Simulation summary

Calculations on magnesium zinc oxide (Mg3ZnO4) (P6_3mc, hexagonal) with py-sc-fermi, on r2SCAN's energies with HSE06's band edges yield a Fermi energy E_F above the valence band maximum at 700 K of 1.85 eV and a log10 valence-band hole density (cm⁻³, T = 700 K) of 7.5.